Calculated properties

Formula, Space group, Theory, Result
irarsite (IrAsS), "P213, #198", r2SCAN with spin-orbit coupling, r²SCAN spin-splitting energy ΔE at the CBM 0.000 meV; VBM spin splitting (r2SCAN) 135 meV; r²SCAN conduction-band-edge Rashba constant 0.02 eV Å; valley splitting at the valence band maximum (r2SCAN) 0.000 meV
KLiTe, "P4/nmm, #129", r2SCAN with spin-orbit coupling, r²SCAN spin-splitting energy ΔE at the CBM 0.000 meV; VBM spin splitting (r2SCAN) 0.000 meV; ΔSO (r2SCAN+SOC) 0.755 eV; r²SCAN linear spin-splitting constant α_CBM 0.00 eV Å; linear-in-k spin-splitting parameter of the valence band edge from r²SCAN 0.00 eV Å
Hg3Ga2Te5Br2, "C2, #5", r2SCAN with spin-orbit coupling, r²SCAN spin-splitting energy ΔE at the CBM 7 meV; r²SCAN conduction-band-edge Rashba constant 0.34 eV Å; fraction of the CBM spin texture along a single axis (r2SCAN) 64 %; overall single-axis fraction of the CBM spin texture (r2SCAN) 64 %; valley splitting at the valence band maximum (r2SCAN) 0.000 meV
Li2ZnGeTe4, I-4, r2SCAN with spin-orbit coupling, r²SCAN spin-splitting energy ΔE at the CBM 5 meV; r²SCAN conduction-band-edge Rashba constant 0.16 eV Å; fraction of the CBM spin texture along a single axis (r2SCAN) 50 %; overall single-axis fraction of the CBM spin texture (r2SCAN) 50 %; valley splitting at the valence band maximum (r2SCAN) 0.000 meV
lead metastannate (PbSnO3), "R3c, #161", r2SCAN with spin-orbit coupling, r²SCAN spin-splitting energy ΔE at the CBM 0.000 meV; VBM spin splitting (r2SCAN) 7 meV; r²SCAN conduction-band-edge Rashba constant 0.01 eV Å; valley splitting at the valence band maximum (r2SCAN) 7 meV
Tl2HgF2, "I4/mmm, #139", r2SCAN with spin-orbit coupling, r²SCAN spin-splitting energy ΔE at the CBM 0.000 meV; VBM spin splitting (r2SCAN) 0.000 meV; r²SCAN conduction-band-edge Rashba constant 0.00 eV Å; Rashba spin-orbit coupling strength at the top of the valence band in r2SCAN 0.00 eV Å; valley splitting at the valence band maximum (r2SCAN) 0.000 meV
Cs2HgO2, "I4/mmm, #139", r2SCAN with spin-orbit coupling, r²SCAN spin-splitting energy ΔE at the CBM 0.000 meV; VBM spin splitting (r2SCAN) 0.000 meV; r²SCAN linear spin-splitting constant α_CBM 0.00 eV Å; linear-in-k spin-splitting parameter of the valence band edge from r²SCAN 0.00 eV Å; valley splitting at the valence band maximum (r2SCAN) 0.000 meV
AuGeAs, "Cc, #9", r2SCAN with spin-orbit coupling, r²SCAN spin-splitting energy ΔE at the CBM 91 meV; r²SCAN VB-edge uniaxial spin fraction 72 %; VBM spin splitting (r2SCAN) 95 meV; Rashba spin-orbit coupling strength at the top of the valence band in r2SCAN 1.71 eV Å; valley splitting at the valence band maximum (r2SCAN) 0.000 meV
CuAlSi2As4, "I-4, #82", r2SCAN with spin-orbit coupling, r²SCAN spin-splitting energy ΔE at the CBM 0.000 meV; r²SCAN conduction-band-edge Rashba constant 0.03 eV Å; valley splitting at the valence band maximum (r2SCAN) 0.000 meV